Simulation summary

A (100)-oriented surface of Cu3In2AlO6 (C2/m) (21.1 Å thick) was studied in DFT-PBEsol, where its mean nearest-neighbour (NN) spacing equals 1.879 angstrom, its geometric slab thickness excluding atomic radii equals 20.53 angstrom and its shortest interatomic distance equals 1.784 angstrom.
Within DFT (LDA), a film, in (10-10) orientation, of AuAgSn2 (about 7 Å thick, with silicon in place of the outermost tin) is found to have a mean nearest-neighbour (NN) spacing of 2.596 angstrom, a vertical height h between the lowest and highest atoms of 4.596 angstrom and a nearest-neighbor distance between a substituted site and the rest of the film of 2.486 angstrom.
Within DFT-PBEsol, a (100)-oriented surface of TiNbO4 (Cmmm) (9.9 Å thick) is found to have a mean nearest-neighbour (NN) spacing of 1.918 angstrom, a geometric slab thickness excluding atomic radii of 9.114 angstrom and a shortest interatomic distance of 1.815 angstrom.
Within PBE+D3(BJ), a 2D form of Sb2Te3 (R-3m) (layer count 1) is found to have a mean nearest-neighbour (NN) spacing of 3.024 angstrom, a vertical height h between the lowest and highest atoms of 7.407 angstrom and an a-axis length of 4.240 angstrom.